First-principles data

Ni3Cu2Ga (space group P-3m1)
functional: PET-OMat-S (machine-learned potential)
formation energy: -0.16 eV per atom

Ca₃InO (space group Pm3̄m)
functional: SevenNet-0 (machine-learned potential)
formation energy: -1.52 eV per atom

In₄BiSb₃S₈ (space group R3̄m)
functional: r2SCAN
formation energy: -0.46 eV per atom

K₂PdH₆ (space group Fm3̄m)
functional: PBEsol
formation energy: -0.29 eV per atom

Ti₂Co₃NiGe₄ (space group C222)
functional: r2SCAN
formation energy: -0.24 eV per atom

Mg6Y3ScCo4 (space group Cm)
functional: HSE06
formation energy: 0.04 eV per atom

Ti₂VSi₃ (space group Amm2)
functional: PBEsol
formation energy: -0.57 eV per atom

Fr2PtH2 (space group I4/mmm)
functional: r2SCAN+SOC
remark: doubtful: it includes the strain energy of another functional's geometry
formation energy: -0.32 eV per atom

TaMo₃Ge₄Si₄ (space group Pm)
functional: r2SCAN+D3(BJ)-ATM
formation energy: -0.30 eV per atom

Pb4Zr3TiO12 (space group Cm)
functional: MACE-MPA-0 (machine-learned potential)
formation energy: -2.56 eV per atom

CdZn₄SSe₄ (space group I4̄m2)
functional: PBEsol
formation energy: -0.66 eV per atom

LaGa₄Al (space group Cmcm)
functional: PBEsol
formation energy: -0.37 eV per atom

BaAg₂BSe₄ (space group I4̄2m)
functional: r2SCAN
formation energy: -0.74 eV per atom

La₄PdPSeS (space group P2/m)
functional: BLYP
formation energy: -1.70 eV per atom

Sc₆Ru₅Sn (space group Immm)
functional: PBEsol
formation energy: -0.58 eV per atom

KTlSe3 (space group Cmc21)
functional: r2SCAN+SOC
remark: doubtful: it includes the strain energy of another functional's geometry
formation energy: -0.60 eV per atom